At the PBEsol on HSE06 geometries level, Hf on Al's site next to O on N's site in wurtzite AlN in P63mc (charge -1, spin 1/2, about Cs symmetry, nucleus: Al with 4 N at 1.88 to 1.89 Å, 5.32 Å from the atom with the most spin, mean of 2 alike) shows a ²⁷Al quadrupolar coupling constant of 1.64 MHz and an integrated spin magnetization in the atom's Voronoi volume of 0.006 electrons. At the DD-PBE0 on HSE06 geometries level, Ta$_{Al}$ in α-aluminum(III) oxide in R$\bar{3}$c, No. 167 (charge 0, spin 1, about C3 symmetry, nucleus: Al with 6 O at 1.81 to 1.99 Å, 3.25 Å from the atom with the most spin, mean of 3 alike) shows a ²⁷Al quadrupolar coupling constant of -3.62 MHz and an integrated spin magnetization in the atom's Voronoi volume of 0.006 electrons.